Calculations on tetragonal (P42/nmc) Hf0.5Zr0.5O2 with La on 6.25% of the cation sites and compensating vacancies on 1.56% of the O sites (stress-free, one quasi-random Hf15Zr15La2O63 cell) with HSE06 hybrid DFT (remark: the same calculation in r2SCAN+rVV10 missed its lab check; the tetragonal cell is distorted, and is tetragonal only on average) yield a direction-averaged clamped-strain static permittivity of 45.2, a minimum principal value of the static relative permittivity tensor at fixed strain of 21.4, an intermediate principal value of the clamped static dielectric tensor of 40.5 and a largest principal low-frequency dielectric constant, clamped (fixed strain) of 73.7. With GGA-PBEsol, we obtain for O-deficient orthorhombic Pca2_1 Hf0.5Zr0.5O2 with uncompensated vacancies on 3.12% of the O sites ((111) film at -2% biaxial strain, one quasi-random Hf16Zr16O62 cell) (remark: not checked against measurements) a direction-averaged clamped-strain static permittivity of 23.0, a clamped out-of-plane dielectric constant of the film (static) of 24.3, a direction-averaged optical permittivity of 5.82, a static relative permittivity ε_r along the long axis a at constant strain of 20.5, a b-axis static k value at fixed strain of 24.8 and a low-frequency dielectric constant along [001], the polar axis, at constant strain of 23.7. With r2SCAN+rVV10 with PBEsol's Born charges and ε∞, we obtain for a (100) superlattice of rutile TiO2 and GeO2 (2 and 1 cation planes in turn, stress-free, space group Pnnm, the ideal rutile cell's axes, single domain at 0 K and fixed strain) (remark: this method missed its lab check; undoped rutile TiO2 comes out much too soft) a ⟨ε_s⟩ of 68.0, a static dielectric constant along the stacking direction of 36.5, an ε_s along a of 36.5, a static relative permittivity along the b axis of 37.1 and a static dielectric tensor component ε_cc of 130. Calculations on anatase TiO2 with 1 Ga for Ti and 1 Ta for Ti in 16 formula units (lowest arrangement found, stress-free, space group Pmm2, the ideal anatase cell's axes a ≤ b, single domain at 0 K and fixed strain) with DFT-LDA (remark: the same calculation in r2SCAN+rVV10 missed its lab check) yield a ⟨ε_s⟩ of 40.0, an ε_s along a of 48.5, a static relative permittivity along the b axis of 46.5 and a static dielectric tensor component ε_cc of 24.9. Calculations on HfO2, tetragonal, S.G. P42/nmc (clamped to the polar phase's (001) plane at -3% biaxial strain, in its own lowest orientation) with r2SCAN+rVV10 (remark: this method missed its lab check) yield a direction-averaged clamped-strain static permittivity of 52.1, an out-of-plane static permittivity at constant strain, with the four-fold axis perpendicular to the film of 16.3, a minimum principal value of the static relative permittivity tensor at fixed strain of 16.3, an intermediate principal value of the clamped static dielectric tensor of 60.0 and a largest principal low-frequency dielectric constant, clamped (fixed strain) of 79.9. With GGA-PBEsol, we obtain for Pca2₁ ZrO2 with Lu on 12.5% and Ta on 12.5% of the cation sites (stress-free, one quasi-random Zr24Lu4Ta4O64 cell) a direction-averaged clamped-strain static permittivity of 26.5, a static relative permittivity ε_r along the long axis a at constant strain of 23.0, a b-axis static k value at fixed strain of 29.4 and a low-frequency dielectric constant along [001], the polar axis, at constant strain of 26.9. Calculations on Hf0.5Zr0.5O2, tetragonal, S.G. P42/nmc (clamped to the polar phase's (111) plane at -2% biaxial strain, in its own lowest orientation, one quasi-random Hf16Zr16O64 cell) with DFT-LDA (remark: the same calculation in r2SCAN+rVV10 missed its lab check; the tetragonal cell is distorted, and is tetragonal only on average) yield a direction-averaged clamped-strain static permittivity of 23.2, an out-of-plane static dielectric constant (constant strain, fourfold axis ~55° from the surface normal) of 20.4, a minimum principal value of the static relative permittivity tensor at fixed strain of 17.1, an intermediate principal value of the clamped static dielectric tensor of 23.3 and a largest principal low-frequency dielectric constant, clamped (fixed strain) of 29.1. Calculations on Pca2₁ ZrO2 with 6.25% Ga on cation sites, compensated by vacancies on 1.56% of O sites ((001) film at -3% biaxial strain, one quasi-random Zr30Ga2O63 cell) with r2SCAN meta-GGA (remark: not checked against measurements) yield a direction-averaged clamped-strain static permittivity of 26.5, a clamped out-of-plane dielectric constant of the film (static) of 34.7, a direction-averaged optical permittivity of 4.99, a static relative permittivity ε_r along the long axis a at constant strain of 20.3, a b-axis static k value at fixed strain of 24.5 and a low-frequency dielectric constant along [001], the polar axis, at constant strain of 34.7.